First-principles data

We ran r2SCAN+rVV10 on neutral V(Cr) in tetragonal TiCrN (P4/nmm) (24-atom cell, from the pure elements) (remark: doubtful) and found that its E_form is 1.50 eV.
We ran PBEsol+D3(BJ) on the (11-20) facet of trigonal ordered K0.5Na0.5GeAs (P3m1) (5.7 Å film) and found that its calculated lowest direct band-gap energy E_dir is 1.139 eV.
When the (101) facet of tetragonal LaRhSb2 (P4/nmm) (12.0 Å film) is calculated with r2SCAN+D3(BJ), the density of states within about 0.2 eV of the Fermi energy is 0.556 states/eV per atom.
We ran DFT-PBEsol on Pb(Sb) in hexagonal La3Co3Sb (P63/m) (1 in 4) and found that its density of states within about 0.4 eV of the Fermi energy is 1.217 states/eV per atom, its degree of spin polarisation around E_F is -39.51 %, its cell spin magnetic moment is 8.469 μB and its largest local magnetic moment (spin contribution) is 1.016 μB.
When orthorhombic Ba2Pd3Ga4Sn (C222) is calculated with DFT (r2SCAN), the density of states within about 0.4 eV of the Fermi energy is 0.517 states/eV per atom.
We ran r2SCAN+D3(BJ) on FrY2F7 (Cmmm) and found that its calculated maximum gap around the Fermi energy is 7.298 eV and its calculated energy gap between occupied and unoccupied states is 7.298 eV.
We ran optB86b-vdW on Ru (R-3m) and found that its density of states within about 0.2 eV of the Fermi energy is 0.890 states/eV per atom and its avg. Fermi velocity v_F is 5.360 10⁵ m/s.
When neutral Si(As) in tetragonal ordered CdSn0.5Si0.5As2 (I-42m) (32-atom cell) is calculated with DFT (r2SCAN), the density of states within about 0.4 eV of the Fermi energy is 0.197 states/eV per atom.